Sc2Ag3Au [P4mm] by r2SCAN meta-GGA -> elastic stiffness C11 132 GPa, elastic stiffness C12 101 GPa, elastic stiffness C13 75.5 GPa, elastic stiffness C33 189 GPa, elastic stiffness C44 50.5 GPa, elastic stiffness C66 85.8 GPa